Calculations on SrCaPt2SiGe5 (Amm2) with MACE-MPA-0 (machine-learned potential) yield a ΔE$_{f}$ of -0.60 eV per atom. Calculations on Ta$_{2}$Mo$_{4}$BC$_{3}$ (#38) with TM yield a ΔE$_{f}$ of -0.03 eV per atom. Calculations on a freestanding sheet of Bi$_{2}$Te$_{3}$ (bismuth telluride) with LDA yield a calculated largest energy gap near the Fermi level of 1.007 eV and a calculated energy gap between occupied and unoccupied states of 1.007 eV. With r2SCAN+SOC, we obtain for La$_{5}$InSe$_{4}$ (#87) (remark: doubtful: it includes the strain energy of another functional's geometry) a ΔE$_{f}$ of -1.92 eV per atom. With r2SCAN+SOC, we obtain for Hf$_{3}$Ti$_{2}$In(010) surface (#65) (13.2 Å thick film) (remark: doubtful: it includes the strain energy of another functional's geometry) an E$_{surf}$ of 2.15 J/m2. Calculations on the (001) face of BaTiO$_{3}$ (BTO) (#15) (11.9 Å thick film) with HISS (remark: doubtful: it includes the strain energy of another functional's geometry) yield an E$_{surf}$ of 0.62 J/m2. Calculations on a neutral Ni vacancy (site 3 of 3) in CoNi7 (P-6m2) (24-atom cell) with r²SCAN yield a D(E) averaged from about 0.4 eV below to about 0.4 eV above E$_{F}$ of 1.284 states/eV per atom, a spin polarisation near the Fermi level of -77.41 %, a net magnetic moment of the simulation cell (spin only) of 20.65 Bohr magnetons and a maximum spin magnetic moment on a single atom of 2.096 Bohr magnetons. With EAM (force field), we obtain for Ag$_{5}$Al(10$\bar{1}$0) surface (#189) (17.1 Å thick film) an E$_{surf}$ of 1.09 J/m2. With r²SCAN, we obtain for CdHg$_{2}$Zn$_{3}$Te$_{6}$ (#6) a cell length a of 7.784 Å, a unit cell dimension b of 4.470 Å and a length of lattice vector c of 10.98 Å. With PBEsol, we obtain for Sr$_{2}$Cu (#62) a mean atomic volume of 36.0 Å³ per atom. Calculations on a neutral O vacancy (next to 1 Mn) in Y2MnAsO8 (I-4m2) (36-atom cell) with HSE06 yield an average outward displacement of the defect's nearest neighbors of 0.358 Å and a largest host-atom relaxation distance of 0.360 Å. With HSE12s, we obtain for a Br$_{\mathrm{Cl}}$ center in Sn$_{2}$F$_{3}$Cl (#198) (substitution level 1/4) a calculated largest energy gap near the Fermi level of 4.338 eV and a calculated energy gap between occupied and unoccupied states of 4.338 eV.